We ran MACE-MPA-0 (machine-learned potential) on Ag3Cu3Sn2 (Pmm2) (-1.5% biaxial strain in the (001) plane) and found that its E<sub>strain</sub> is 2.013 meV per atom and its ⟨σ<sub>∥</sub>⟩ (tension positive) is -1.235 GPa.
When InGaAlN<sub>3</sub> (P3m1) (+1.5% biaxial strain in the (11-20) plane, other dimensions held) is calculated with HSE06@PBE, the theoretical minimum direct band gap is 2.435 eV.
We ran r²SCAN on ZrTaNbN<sub>3</sub> (Imm2) (+2.4% biaxial strain in the (001) plane) and found that its longest N–neighbour distance in the first coordination sphere is 2.310 Å and its ε<sub>⊥</sub> (normal to the (001) plane) is -2.719 %.
When ordered Ga<sub>0.75</sub>Al<sub>0.25</sub>P (Pmm2) (-2% uniaxial strain along [001]) is calculated with PBE+D3(BJ), the m<sub>e</sub>* is 0.31 mₑ.
When LiPtCdGa (F-43m) is calculated with PET-OMAD-S (machine-learned potential) (remark: without LO-TO splitting), the highest-frequency Γ mode without LO–TO splitting is 333 cm-1.
We ran LDA on Hg<sub>2</sub>Cd<sub>2</sub>S<sub>3</sub>Se (P3m1) (-1% biaxial strain in the (11-20) plane) and found that its E<sub>strain</sub> is 1.184 meV per atom and its ⟨σ<sub>∥</sub>⟩ (tension positive) is -0.751 GPa.
When Ba<sub>6</sub>AgIn (P-6m2) (at 1.5 GPa) is calculated with PBEsol, the theoretical band gap is 0.00 eV.
When Sn<sub>2</sub>SiGe<sub>3</sub> (Imm2) (-0.5% biaxial strain in the (001) plane) is calculated with GFN1-xTB (tight binding), the E<sub>strain</sub> is 0.330 meV per atom and the ⟨σ<sub>∥</sub>⟩ (tension positive) is -0.439 GPa.
We ran LAK on ordered Mg<sub>0.5</sub>Zn<sub>0.5</sub>Se (Cm) (-1.6% biaxial strain in the (100) plane) and found that its m<sub>e</sub>* is 0.20 mₑ.
When HfZr<sub>2</sub>CN<sub>2</sub> (I4mm) is calculated with PBEsol, the N(E) within ~0.2 eV of E<sub>F</sub> is 0.253 states/eV per atom.
We ran r²SCAN on NbWSSe<sub>3</sub> (P3m1) (remark: doubtful: it includes the strain energy of another functional's geometry) and found that its ΔE<sub>f</sub> is -0.83 eV/atom.
When Mn5Si3 (P63/mcm) (+3% biaxial strain in the (0001) plane) is calculated with PBEsol, the N(E) within ~0.4 eV of E<sub>F</sub> is 1.208 states/eV per atom, the E<sub>strain</sub> is 29.68 meV per atom and the ⟨σ<sub>∥</sub>⟩ (tension positive) is 14.27 GPa.
We ran GFN1-xTB (tight binding) on Ga4AlPAs4 (R3m) (+2% biaxial strain in the (0001) plane, other dimensions held) and found that its E<sub>strain</sub> is 7.917 meV per atom and its ⟨σ<sub>∥</sub>⟩ (tension positive) is 2.627 GPa.
We ran PBEsol on NiRu3Al3 (Cm) (on the lattice of NiCu3Al3) and found that its average nearest-neighbor distance is 2.468 Å and its mean distance d<sub>avg</sub> of the 14 nearest atoms from the Ru site is 2.713 Å.
We ran PBEsol on Ba<sub>2</sub>NbSnO<sub>6</sub> (P4/mmm) (-0.75% biaxial strain in the (001) plane) and found that its atomic volume is 14.1 Å³ per atom.
When Zr4Nb2C3N3 (P-3m1) (P-3m1 order with 33% unlike pairs) is calculated with PBEsol, the atomic volume is 11.7 Å³ per atom.
In the lab, CdTe (F-43m) shows a shear modulus of 14.2 GPa, a Young's modulus of 37 GPa (zincblende), a C11 of 53.51 GPa (zincblende, 298 K), a C12 of 36.5 GPa (single crystal, 293 K, ultrasonic) and a C44 of 20.95 GPa (zincblende). We ran r²SCAN on zincblende cadmium(II) telluride (F-43m) and found that its G<sub>VRH</sub> is 14.47 GPa, its polycrystalline Young's modulus (Hill) is 38.80 GPa, its C<sub>11</sub> is 52.19 GPa, its C<sub>12</sub> is 34.90 GPa and its C<sub>44</sub> is 20.42 GPa.
When antifluorite dipotassium monoxide (Fm-3m) is calculated with TPSS, the theoretical band gap is 2.25 eV.
When WMo<sub>3</sub>S<sub>6</sub>Se<sub>2</sub> (Cm) (at 1.5 GPa) is calculated with r2SCAN+D3(BJ), the longest Mo–neighbour distance in the first coordination sphere is 2.517 Å and the volume change is -2.862 %.
We ran rigid-ion Morse (force field) on Ca<sub>2</sub>ZrTiO<sub>6</sub> (P4/mmm) and found that its atomic volume is 12.8 Å³ per atom.
We ran PBEsol on Ta<sub>3</sub>WC<sub>4</sub> (R-3m) and found that its N(E) within ~0.2 eV of E<sub>F</sub> is 0.338 states/eV per atom.
When MoFeIr<sub>2</sub>B<sub>2</sub> (Pmn2<sub>1</sub>) (+1% biaxial strain in the (010) plane) is calculated with PBEsol, the N(E) within ~0.4 eV of E<sub>F</sub> is 0.611 states/eV per atom, the spin polarisation near the Fermi level is -8.33 %, the largest single-site spin moment (m<sub>max</sub>) is 2.216 Bohr magnetons, the E<sub>strain</sub> is 2.388 meV per atom and the ⟨σ<sub>∥</sub>⟩ (tension positive) is 3.383 GPa.
When SnC (tin monocarbide) (P6<sub>3</sub>mc) is calculated with r²SCAN, the harmonic mean of the directional hole effective masses is 0.237 mₑ.
We ran PBEsol on Cu6FeGeS8 (F-43m) (-2.4% biaxial strain in the (001) plane) and found that its N(E) within ~0.4 eV of E<sub>F</sub> is 0.506 states/eV per atom, its spin polarisation near the Fermi level is 6.81 %, its largest single-site spin moment (m<sub>max</sub>) is 2.429 Bohr magnetons, its E<sub>strain</sub> is 5.030 meV per atom and its ⟨σ<sub>∥</sub>⟩ (tension positive) is -1.830 GPa.